formula	functional	shortest Al-Ru distance (adsorbate Al, surface Ru) [Å]	shortest Al(adsorbate)–Al(surface) bond length [Å]	shortest C-Ru distance (adsorbate C, surface Ru) [Å]	d(Al–C) in the adsorbate [Å]	max. C-H bond length (adsorbate) [Å]	d_C–C of the adsorbed species [Å]
Al(C2H5)F on Al/Ru-terminated RuAl(110)	rev-vdW-DF2	2.44	2.85	2.37	2.19	1.11	1.54